DFT results

When a pair made of a substitutional N dopant and a substitutional Si dopant in Ge (at the measured lattice, charge +1, atom: Si with 1 N at 1.91 Å and 3 Ge at 2.47 Å, part of the defect) is calculated with HSE06 ΔSCF on r2SCAN geometries (remark: such values missed their lab check; one k-point can split like atoms by about 0.3 eV; the frozen core may make Si's shifts 10 to 20% too large), the core-level Si 2p binding-energy shift (relative to Si on Ge's site at charge 0) is 1.08 eV.
We ran PBEsol + Boltzmann transport on Al1 Lu2 Ni2 (Immm) (remark: the same calculation in r2SCAN missed its lab check) and found that its phonon-limited resistivity at 673 K (along a) is 29.1 μΩ cm, its phonon-limited resistivity at 673 K (along b) is 105 μΩ cm, its phonon-limited resistivity at 673 K (along c) is 59.8 μΩ cm and its phonon-limited resistivity at 673 K (averaged over directions) is 49.5 μΩ cm.
We ran PBEsol on the solute Sn on the (111) surface of Co (Fm3̄m) (surface: vicinal (332) (unreconstructed), step: B (close-packed, triangular microfacet), terrace width: 11.3 Å, line density: 1 Sn/7.3 Å of step, site: substitutional Sn_Co (top layer, step foot)) and found that its magnetic moment of Sn is 0.1 μB.
We ran PBEsol on rescaled r2SCAN geometries on P trapped at a vacancy of Si in Si1 Ti1 (Pnma) (P with 2 Si and 7 Ti neighbors) (remark: not checked against measurements) and found that its binding energy of interstitial P to the vacancy (positive if they attract, without zero-point energy) is 6.18 eV and its binding energy of interstitial P to the vacancy (positive if they attract, with zero-point energy from r2SCAN) is 6.19 eV.
We ran rev-vdW-DF2 on TiI₄ on Al-terminated Al₃Ti(110) with 17.1 preadsorbed Al atoms per nm² (simulation cell of 1.4 nm² in the surface plane) (remark: this method missed its lab check on clean surfaces; an adsorbed state may be short-lived; it may split as it lands) and found that its adsorption energy (negative if bound) is -1.76 eV and its change in adsorption energy from the clean surface (positive if weaker) is 0.68 eV.
When an O atom (neighbours Zn at 1.93 Å (which has 4 O), Zn at 2.00 Å (4 O), In at 2.10 Å (5 O), Zn at 2.16 Å (5 O); 2.53 Å from the defect) at an O vacancy (charge +2; the missing O was bonded to 3 In and 2 Zn; nearest metals In at 2.5 Å, In at 2.5 Å, Zn at 2.5 Å, In at 2.6 Å and Zn at 2.7 Å) in amorphous ternary oxide containing indium and zinc in a mole ratio of 1 to 5 (broadening width 1 eV, energies corrected to reproduce the experimental peak in ZnO) is calculated with LAK with a full core hole on r2SCAN geometries (remark: not checked against measurements; a learned potential made the glass), the peak cross-section of the O K-edge absorption (1st of 2 peaks) is 1.01 Mb and the peak cross-section of the O K-edge absorption (2nd of 2 peaks) is 0.98 Mb.
We ran rev-vdW-DF2 on the band of the symmetric N-H stretch of hydrogen-bonded NH2 bonded to Si (one mode per cell) at the reacting site after the step N-H* + Hf(NMe2)4 → N-Hf(NMe2)3* + HNMe2 on amorphous Si3N4 with 4.3 NH2 and 4.3 NH per nm² (1.2 nm² cell) (remark: not checked against measurements; one small patch, and a learned potential made the glass; the product may have lower forms) and found that its infrared intensity (per cell, field normal to the surface) is 0.8 km/mol.
We ran r2SCAN on HSE06 geometries on C on N's site next to C on N's site in wurtzite AlN (P63mc) (charge +3, spin 1/2, about Cs symmetry, nucleus: Al with 4 N at 1.87 to 1.91 Å, 3.8 Å from the atom with the most spin, mean of 2 alike) and found that its quadrupole coupling eQVzz/h of ²⁷Al is -3.00 MHz and its net spin on the atom (in its Voronoi cell) is 0.002 electrons.